Calculated properties

NaIO2F2 [Cmcm] was studied in r2SCAN, where its I quadrupolar coupling constant C_Q (absolute value) equals 1182 MHz, its highest NQR transition frequency for I equals 322 MHz, its electric field gradient V_zz at O equals 14.9 ×10²¹ V/m², its oxygen electric field gradient (EFG) asymmetry parameter equals 0.04, its O quadrupolar coupling constant C_Q (absolute value) equals 9.23 MHz and its highest NQR transition frequency for O equals 2.77 MHz.